Calculated properties

Crystal & Symmetry & Functional & Formation energy [eV per atom] \\
\hline
C$_{2}$Mg$_{3}$N$_{4}$O & #164 & r²SCAN & -1.17 \\